Calculated properties

Q: What does r2SCAN ΔSCF on r2SCAN+rVV10 geometries give for an O atom (in C2H5O3Zn; bonded to O and C) of the adsorbed product of the step O-ZnEt* + O3 → O-Zn(CH2CH2-OOOH)* (earlier: ZnEt2 binds at O-H and loses Et as C2H6) on hydroxylated wurtzite ZnO(0001) surface with 5.6 OH per nm² in bridge sites (coverage 0.92 per nm²) (remark: its lab check passed, but had no case like this; the slab has an unscreened polarization field; the product may have lower forms; less sure, as electrons probably drifted into a level that the hole pulls down)?
A: The final-state contribution to the O 1s core-level shift relative to the substrate peak is 0.75 eV.

Task: estimate the r2SCAN ΔSCF result for B on Si's site next to a vacancy of O in α-quartz SiO2 in P3221 (charge +1, atom: O with 1 B at 1.35 Å and 1 Si at 1.60 Å, 1.4 Å from the defect) (remark: such values missed their lab check).
Answer: screening contribution to the O 1s binding-energy shift with respect to the pristine crystal 0.10 eV